When an O atom (bonded to 2 Ga and 1 Zn; 3.51 Å from the defect) at interstitial H (charge -1; as H on metal; nearest metals Ga at 1.5 Å, Zn at 2.1 Å, Ga at 2.7 Å, Zn at 2.9 Å and Ga at 3.1 Å) in amorphous Ga-Zn mixed oxide with a molar Ga-to-Zn ratio of 1:1 is calculated with r2SCAN (remark: such values missed their lab check; a learned potential made the glass; usually not the lowest form at this charge; includes a lasting rearrangement of the glass), the electric quadrupole coupling constant C_Q of the O-17 nucleus is -3.51 MHz and the EFG tensor asymmetry is 0.70.
We ran LAK on r2SCAN geometries on an O atom (bonded to 2 In and 2 Zn; 3.28 Å from the defect) at an O vacancy with one H 2.2 Å away (charge -1; as H on metal; the missing O was bonded to 1 In and 3 Zn; the metals nearest to the vacant site are Zn at 1.6 Å, In at 1.9 Å, Zn at 2.1 Å, Zn at 2.2 Å and Zn at 3.2 Å) in amorphous In-Zn mixed oxide with a molar In-to-Zn ratio of 1:3 (remark: such values missed their lab check; a learned potential made the glass; the structure isn't a minimum in HSE06; it may ionize in a larger cell; metals trap two of the electrons, and in HSE06 such forms are almost never as stable as charge +1) and found that its electric quadrupole coupling constant C_Q of the O-17 nucleus is 2.19 MHz.
When an O atom (neighbours Ga at 1.87 Å (which has 4 O), In at 2.00 Å (4 O), In at 2.25 Å (5 O); 2.16 Å from the defect) at an O vacancy (charge +2; the missing O was bonded to 3 In and 1 Ga; nearest metals In at 2.3 Å, Ga at 2.4 Å, In at 2.6 Å, In at 2.8 Å and In at 3.8 Å) in amorphous In-Ga mixed oxide with a molar In-to-Ga ratio of 1:1 is calculated with r2SCAN (remark: such values missed their lab check; a learned potential made the glass), the electric quadrupole coupling constant C_Q of the O-17 nucleus is 6.94 MHz and the EFG tensor asymmetry is 0.28.
We ran r2SCAN on an O atom (bonded to 3 In; 2.56 Å from the defect) at interstitial H (charge -1; as a hydroxyl; nearest metals Zn at 2.5 Å, In at 2.6 Å, In at 2.8 Å, Zn at 2.8 Å and In at 3.5 Å) in amorphous In-Zn mixed oxide with a molar In-to-Zn ratio of 1:1 (remark: such values missed their lab check; a learned potential made the glass; it may ionize in a larger cell; metals trap two of the electrons, and in HSE06 such forms are almost never as stable as charge +1; includes a lasting rearrangement of the glass) and found that its electric quadrupole coupling constant C_Q of the O-17 nucleus is 5.96 MHz and its EFG tensor asymmetry is 0.16.
When an O atom (bonded to 3 In and 1 Zn; 4.00 Å from the defect) at an O vacancy with one H 4.0 Å away (charge -1; as H on metal; the missing O was bonded to 1 In, 1 Ga and 1 Zn; the metals nearest to the vacant site are Ga at 1.4 Å, In at 1.7 Å, Zn at 2.2 Å, Zn at 3.3 Å and In at 3.5 Å) in a-InGaZnO4 is calculated with r2SCAN (remark: such values missed their lab check; a learned potential made the glass; metals trap two of the electrons, and in HSE06 such forms are almost never as stable as charge +1), the electric quadrupole coupling constant C_Q of the O-17 nucleus is 2.31 MHz and the EFG tensor asymmetry is 0.29.
When an O atom (bonded to 3 In and 1 Ga; 2.61 Å from the defect) at an O vacancy holding one H (charge -1; as H on metal; the missing O was bonded to 2 Ga; nearest metals Ga at 1.4 Å, Ga at 1.7 Å, Ga at 2.6 Å, In at 2.9 Å and In at 3.5 Å) in amorphous In-Ga oxide (In:Ga = 1:2) is calculated with HSE06 on r2SCAN geometries (remark: such values missed their lab check; a learned potential made the glass; metals trap two of the electrons, and in HSE06 such forms are almost never as stable as charge +1), the electric quadrupole coupling constant C_Q of the O-17 nucleus is 3.52 MHz.
When an O atom (neighbours Zn at 1.98 Å (which has 4 O), Zn at 2.02 Å (4 O), In at 2.18 Å (5 O), In at 2.34 Å (5 O); 2.62 Å from the defect) at an O vacancy holding one H (charge +1; as H on metal; the missing O was bonded to 2 In and 1 Zn; nearest metals Zn at 2.0 Å, In at 2.1 Å, In at 2.5 Å, Zn at 2.8 Å and Zn at 3.2 Å) in amorphous In-Zn oxide (In:Zn = 1:5) is calculated with r2SCAN (remark: such values missed their lab check; a learned potential made the glass; the sign means little, as η is near 1), the electric quadrupole coupling constant C_Q of the O-17 nucleus is -2.32 MHz and the EFG tensor asymmetry is 0.87.
When an O atom (bonded to 2 In and 2 Zn; to 2 In and 3 Zn without the defect; 2.68 Å from the defect) at interstitial H (charge -1; as a hydroxyl; nearest metals Zn at 2.4 Å, Zn at 2.5 Å, In at 2.9 Å, Zn at 3.0 Å and In at 3.1 Å) in amorphous In-Zn oxide (In:Zn = 1:2) is calculated with LAK on r2SCAN geometries (remark: such values missed their lab check; a learned potential made the glass; it may ionize in a larger cell; metals trap two of the electrons, and in HSE06 such forms are almost never as stable as charge +1; includes a lasting rearrangement of the glass), the electric quadrupole coupling constant C_Q of the O-17 nucleus is 1.26 MHz.
When an O atom (bonded to 3 Ga at 1.79 to 1.93 Å) in amorphous Ga-Zn oxide (Ga:Zn = 5:1) (defect-free, quenched sample 6) is calculated with r2SCAN (remark: such values missed their lab check; a learned potential made the glass), the electric quadrupole coupling constant C_Q of the O-17 nucleus is 4.61 MHz and the EFG tensor asymmetry is 0.53.
We ran HSE06 on r2SCAN geometries on an O atom (bonded to 2 In and 1 Ga; 2.58 Å from the defect) at interstitial H (charge -1; as H on metal; nearest metals Zn at 1.6 Å, Ga at 1.8 Å, In at 2.8 Å, In at 3.1 Å and In at 3.3 Å) in amorphous InGaZnO_x (In/Ga/Zn molar ratio 2/1/2) (remark: such values missed their lab check; a learned potential made the glass; usually not the lowest form at this charge) and found that its electric quadrupole coupling constant C_Q of the O-17 nucleus is 5.81 MHz.
We ran r2SCAN on an O atom (bonded to 2 Ga and 1 Zn at 1.82 to 1.98 Å) in amorphous Ga-Zn mixed oxide with a molar Ga-to-Zn ratio of 2:1 (defect-free, melt-quenched sample 6) (remark: such values missed their lab check; a learned potential made the glass) and found that its electric quadrupole coupling constant C_Q of the O-17 nucleus is 5.71 MHz and its EFG tensor asymmetry is 0.60.
When an O atom (bonded to 3 Ga; 3.12 Å from the defect) at an O vacancy holding one H (charge +1; as H on metal; the missing O was bonded to 3 Ga; nearest metals Ga at 1.7 Å, Ga at 1.9 Å, Ga at 2.8 Å, Ga at 2.9 Å and Ga at 3.2 Å) in a-Ga2O3 is calculated with LAK on r2SCAN geometries (remark: such values missed their lab check; a learned potential made the glass), the electric quadrupole coupling constant C_Q of the O-17 nucleus is 5.10 MHz.
When an O atom (bonded to 2 Ga and 1 Zn at 1.82 to 1.98 Å) in amorphous InGaZnO_x (In/Ga/Zn molar ratio 2/3/1) (defect-free, melt-quenched sample 4) is calculated with HSE06 on r2SCAN geometries (remark: such values missed their lab check; a learned potential made the glass), the electric quadrupole coupling constant C_Q of the O-17 nucleus is 4.04 MHz.
When an O atom (bonded to 4 In; 3.13 Å from the defect) at interstitial H (charge -1; as H on metal; nearest metals In at 1.8 Å, In at 1.9 Å, In at 2.1 Å, Zn at 3.1 Å and In at 3.4 Å) in amorphous In-Zn mixed oxide with a molar In-to-Zn ratio of 5:1 is calculated with LAK on r2SCAN geometries (remark: such values missed their lab check; a learned potential made the glass; the structure isn't a minimum in HSE06; usually not the lowest form at this charge), the electric quadrupole coupling constant C_Q of the O-17 nucleus is 2.29 MHz.
We ran r2SCAN on an O atom (bonded to 1 In, 2 Ga and 1 Zn; 3.74 Å from the defect) at an O vacancy holding one H (charge +1; as H on metal; the missing O was bonded to 1 In and 2 Zn; nearest metals Zn at 1.9 Å, In at 1.9 Å, Zn at 1.9 Å, Ga at 3.5 Å and Ga at 3.7 Å) in amorphous InGaZnO_x (In/Ga/Zn molar ratio 1/2/1) (remark: such values missed their lab check; a learned potential made the glass; includes a lasting rearrangement of the glass) and found that its electric quadrupole coupling constant C_Q of the O-17 nucleus is 0.75 MHz and its EFG tensor asymmetry is 0.87.
We ran r2SCAN on an O atom (bonded to 1 In and 2 Ga; 2.99 Å from the defect) at an O vacancy with one H 2.9 Å away (charge -1; as H on metal; the missing O was bonded to 4 Ga; the metals nearest to the vacant site are Ga at 1.4 Å, Ga at 1.5 Å, Ga at 2.4 Å, Ga at 3.5 Å and Ga at 3.8 Å) in amorphous In-Ga mixed oxide with a molar In-to-Ga ratio of 1:5 (remark: such values missed their lab check; a learned potential made the glass; metals trap two of the electrons, and in HSE06 such forms are almost never as stable as charge +1) and found that its electric quadrupole coupling constant C_Q of the O-17 nucleus is 6.10 MHz and its EFG tensor asymmetry is 0.44.
When an O atom (neighbours Ga at 1.78 Å (which has 4 O), Ga at 1.79 Å (4 O); 3.28 Å from the defect) at an O vacancy holding one H (charge -1; as H on metal; the missing O was bonded to 2 Ga and 1 Zn; nearest metals Ga at 1.6 Å, Zn at 2.0 Å, Ga at 2.9 Å, Zn at 3.0 Å and Zn at 3.3 Å) in amorphous Ga-Zn oxide (Ga:Zn = 1:5) is calculated with r2SCAN (remark: such values missed their lab check; a learned potential made the glass; metals trap two of the electrons, and in HSE06 such forms are almost never as stable as charge +1), the electric quadrupole coupling constant C_Q of the O-17 nucleus is -5.50 MHz and the EFG tensor asymmetry is 0.77.
When an O atom (bonded to 3 In and 1 Zn at 1.88 to 2.19 Å) in amorphous InGaZnO_x (In/Ga/Zn molar ratio 3/1/1) (defect-free, melt-quenched sample 8) is calculated with HSE06 on r2SCAN geometries (remark: such values missed their lab check; a learned potential made the glass; the sign means little, as η is near 1), the electric quadrupole coupling constant C_Q of the O-17 nucleus is -1.53 MHz.
We ran r2SCAN on an O atom (bonded to 2 In and 2 Zn; 3.65 Å from the defect) at an O vacancy holding one H (charge +1; as H on metal; the missing O was bonded to 2 In and 2 Zn; nearest metals Zn at 1.8 Å, In at 2.2 Å, In at 2.2 Å, Zn at 2.9 Å and Zn at 3.5 Å) in amorphous InGaZnO_x (In/Ga/Zn molar ratio 5/1/3) (remark: such values missed their lab check; a learned potential made the glass) and found that its electric quadrupole coupling constant C_Q of the O-17 nucleus is 2.02 MHz and its EFG tensor asymmetry is 0.89.
We ran HSE06 on r2SCAN geometries on an O atom (bonded to 1 In, 1 Ga and 1 Zn at 1.85 to 2.11 Å) in amorphous In-Ga-Zn oxide (In:Ga:Zn = 1:1:4) (defect-free, quenched sample 5) (remark: such values missed their lab check; a learned potential made the glass) and found that its electric quadrupole coupling constant C_Q of the O-17 nucleus is 5.01 MHz.
We ran LAK on r2SCAN geometries on an O atom (bonded to 2 In and 2 Ga; 3.05 Å from the defect) at interstitial H (charge -1; as H on metal; nearest metals Ga at 1.8 Å, In at 1.9 Å, Ga at 2.5 Å, Ga at 2.9 Å and Ga at 3.1 Å) in amorphous In-Ga mixed oxide with a molar In-to-Ga ratio of 2:1 (remark: such values missed their lab check; a learned potential made the glass; usually not the lowest form at this charge) and found that its electric quadrupole coupling constant C_Q of the O-17 nucleus is 2.39 MHz.
We ran r2SCAN on an O atom (bonded to 3 In; 2.91 Å from the defect) at an O vacancy holding one H (charge +1; as H on metal; the missing O was bonded to 4 In; nearest metals In at 2.1 Å, In at 2.2 Å, In at 2.3 Å, In at 2.8 Å and In at 3.8 Å) in amorphous InGaZnO_x (In/Ga/Zn molar ratio 4/1/1) (remark: such values missed their lab check; a learned potential made the glass) and found that its electric quadrupole coupling constant C_Q of the O-17 nucleus is 4.85 MHz and its EFG tensor asymmetry is 0.66.
We ran r2SCAN on an O atom (bonded to 1 In and 3 Zn; 3.60 Å from the defect) at an O vacancy holding two H (charge 0; as one H on metal and a hydroxyl; the missing O was bonded to 2 In and 1 Ga; nearest metals Ga at 1.9 Å, In at 2.3 Å, In at 2.5 Å, Zn at 3.2 Å and Zn at 3.8 Å) in amorphous InGaZnO_x (In/Ga/Zn molar ratio 5/1/6) (remark: such values missed their lab check; a learned potential made the glass; it may ionize in a larger cell) and found that its electric quadrupole coupling constant C_Q of the O-17 nucleus is 3.56 MHz and its EFG tensor asymmetry is 0.61.
We ran r2SCAN on an O atom (bonded to 1 In and 2 Ga; to 2 In and 2 Ga without the defect; 3.65 Å from the defect) at an O vacancy holding two H (charge +2; as one H on metal and a hydroxyl; the missing O was bonded to 3 In and 1 Ga; nearest metals Ga at 2.0 Å, In at 2.1 Å, In at 2.2 Å, In at 2.4 Å and In at 3.6 Å) in amorphous In-Ga mixed oxide with a molar In-to-Ga ratio of 3:1 (remark: such values missed their lab check; a learned potential made the glass; the sign means little, as η is near 1) and found that its electric quadrupole coupling constant C_Q of the O-17 nucleus is 4.33 MHz and its EFG tensor asymmetry is 0.92.
We ran r2SCAN on an O atom (bonded to 2 In and 1 Ga; 3.00 Å from the defect) at an O vacancy (charge +2; the missing O was bonded to 2 In, 1 Ga and 1 Zn; nearest metals In at 2.5 Å, Zn at 2.5 Å, In at 2.6 Å, Ga at 3.1 Å and Ga at 3.1 Å) in amorphous InGaZnO_x (In/Ga/Zn molar ratio 3/2/1) (remark: such values missed their lab check; a learned potential made the glass) and found that its electric quadrupole coupling constant C_Q of the O-17 nucleus is 6.29 MHz and its EFG tensor asymmetry is 0.37.
We ran r2SCAN on an O atom (bonded to 1 In, 1 Ga and 2 Zn; 3.27 Å from the defect) at an O vacancy holding two H (charge 0; as two H on metals; the missing O was bonded to 1 Ga and 3 Zn; nearest metals Zn at 1.7 Å, Zn at 2.0 Å, Ga at 2.3 Å, Zn at 2.9 Å and Ga at 3.2 Å) in amorphous InGaZnO_x (In/Ga/Zn molar ratio 1/3/2) (remark: such values missed their lab check; a learned potential made the glass) and found that its electric quadrupole coupling constant C_Q of the O-17 nucleus is 3.14 MHz and its EFG tensor asymmetry is 0.54.
When an O atom (bonded to 3 In; 2.92 Å from the defect) at an O vacancy (charge 0; the missing O was bonded to 4 In; nearest metals In at 1.7 Å, In at 2.0 Å, In at 2.3 Å, In at 2.7 Å and In at 3.4 Å) in a-In2O3 is calculated with LAK on r2SCAN geometries (remark: such values missed their lab check; a learned potential made the glass), the electric quadrupole coupling constant C_Q of the O-17 nucleus is 4.31 MHz.
We ran LAK on r2SCAN geometries on an O atom (bonded to 1 In, 1 Ga and 2 Zn; 3.49 Å from the defect) at interstitial H (charge -1; as H on metal; nearest metals Zn at 1.6 Å, Zn at 1.7 Å, Zn at 2.8 Å, Zn at 2.8 Å and Ga at 3.0 Å) in amorphous In-Ga-Zn oxide (In:Ga:Zn = 2:1:3) (remark: such values missed their lab check; a learned potential made the glass; usually not the lowest form at this charge) and found that its electric quadrupole coupling constant C_Q of the O-17 nucleus is 3.22 MHz.
When an O atom (bonded to 3 In and 1 Ga; 2.92 Å from the defect) at an O vacancy with one H 3.1 Å away (charge -1; as H on metal; the missing O was bonded to 4 In; the metals nearest to the vacant site are In at 1.7 Å, In at 1.9 Å, In at 2.2 Å, In at 3.1 Å and In at 3.7 Å) in amorphous InGaZnO_x (In/Ga/Zn molar ratio 10/1/1) is calculated with r2SCAN (remark: such values missed their lab check; a learned potential made the glass; it may ionize in a larger cell; metals trap two of the electrons, and in HSE06 such forms are almost never as stable as charge +1), the electric quadrupole coupling constant C_Q of the O-17 nucleus is 2.82 MHz and the EFG tensor asymmetry is 0.17.
We ran LAK on r2SCAN geometries on an O atom (bonded to 2 Ga and 1 Zn; 3.99 Å from the defect) at an O vacancy holding two H (charge +2; as one H on metal and a hydroxyl; the missing O was bonded to 2 Ga and 1 Zn; nearest metals Ga at 1.9 Å, Ga at 1.9 Å, Ga at 2.9 Å, Zn at 3.0 Å and Zn at 3.3 Å) in amorphous Ga-Zn mixed oxide with a molar Ga-to-Zn ratio of 1:2 (remark: such values missed their lab check; a learned potential made the glass; the sign means little, as η is near 1) and found that its electric quadrupole coupling constant C_Q of the O-17 nucleus is -4.39 MHz.
When an O atom (bonded to 2 Ga and 1 Zn; 3.06 Å from the defect) at an O vacancy (charge +2; the missing O was bonded to 1 In, 2 Ga and 1 Zn; nearest metals In at 2.4 Å, Ga at 2.5 Å, Zn at 2.7 Å, Ga at 2.8 Å and Zn at 3.2 Å) in amorphous InGaZnO_x (In/Ga/Zn molar ratio 1/4/1) is calculated with LAK on r2SCAN geometries (remark: such values missed their lab check; a learned potential made the glass; includes a lasting rearrangement of the glass), the electric quadrupole coupling constant C_Q of the O-17 nucleus is 5.10 MHz.
When an O atom (bonded to 4 In; 3.72 Å from the defect) at two interstitial H from a split H2 (charge 0; as one H on metal and a hydroxyl; the metals nearest to either H are Zn at 1.6 Å, Zn at 1.7 Å, In at 2.6 Å, Zn at 2.6 Å and In at 2.6 Å) in amorphous In-Zn oxide (In:Zn = 2:1) is calculated with LAK on r2SCAN geometries (remark: such values missed their lab check; a learned potential made the glass), the electric quadrupole coupling constant C_Q of the O-17 nucleus is -1.27 MHz.